Formula; Space group; Case; Functional; Remark; Result
α-quartz SiO2; P3221; Hf–F defect pair (Hf_Si–F_i), overall spin moment 0 μB when the defect charge is +1, 1 μB when it is 0, metastable arrangement when it is +1; r²SCAN; "the same atoms are lower as another defect; one vibration describes it poorly; one charge would lose its carrier to a band; such values missed their lab check"; "accepting-mode phonon energy ħΩ for charge state +1, along the +1/0 configuration coordinate 26 meV; Huang–Rhys factor on the q = 0 potential energy surface, starting from the q = +1 structure 140; accepting-mode phonon energy ħΩ for charge state 0, along the +1/0 configuration coordinate 24 meV; PL band width W(0 K) for electron capture by the +1 state 0.97 eV"
monoclinic HfO2; P21/c; W on Hf's site next to a vacancy of Hf, net spin 0 μB at charge 0 and 1 μB at charge -1; DD-r²SCAN; "one charge is never the lowest (negative U); one vibration describes it poorly; such values missed their lab check"; "accepting-mode phonon energy ħΩ for charge state 0, along the 0/-1 configuration coordinate 60 meV; Huang–Rhys factor on the q = -1 potential energy surface, starting from the q = 0 structure 95; accepting-mode phonon energy ħΩ for charge state -1, along the 0/-1 configuration coordinate 33 meV"
zinc blende SiGe; -; P–vacancy defect pair (P_Ge–Vac_Ge), ordered alloy, total magnetic moment 1 μB for q = 0 and 0 μB for q = -1; r²SCAN; "the same atoms are lower as another defect; it has rearranged away from the named sites; a lower electronic state was found; one vibration describes it poorly; such values missed their lab check"; "accepting-mode phonon energy ħΩ for charge state 0, along the 0/-1 configuration coordinate 11 meV; Huang–Rhys factor on the q = -1 potential energy surface, starting from the q = 0 structure 12; accepting-mode phonon energy ħΩ for charge state -1, along the 0/-1 configuration coordinate 11 meV; PL band width W(0 K) for electron capture by the 0 state 0.03 eV"
B4 ZnO; -; N–H defect pair (N_O–H_i), overall spin moment 1 μB when the defect charge is +1, 0 μB when it is 0, metastable arrangement when it is 0; HSE06; "one vibration describes it poorly; such values missed their lab check"; "accepting-mode phonon energy ħΩ for charge state +1, along the +1/0 configuration coordinate 35 meV; Huang–Rhys factor on the q = 0 potential energy surface, starting from the q = +1 structure 23; accepting-mode phonon energy ħΩ for charge state 0, along the +1/0 configuration coordinate 40 meV; PL band width W(0 K) for electron capture by the +1 state 0.36 eV"
4H-SiC; P63mc; C on Si's site next to a vacancy of Si, on the hexagonal site of Si and the hexagonal site of Si, net spin 1 μB at charge +1 and 0 μB at charge 0; r²SCAN; "the same atoms are lower as another defect; may be a broken-symmetry spin state; the spin is unsure; such values missed their lab check"; "accepting-mode phonon energy ħΩ for charge state +1, along the +1/0 configuration coordinate 37 meV; structural relaxation energy of the q = 0 state from the atomic positions of the q = +1 state 0.48 eV; Huang–Rhys factor on the q = 0 potential energy surface, starting from the q = +1 structure 6.6; accepting-mode phonon energy ħΩ for charge state 0, along the +1/0 configuration coordinate 66 meV; PL band width W(0 K) for electron capture by the +1 state 0.46 eV"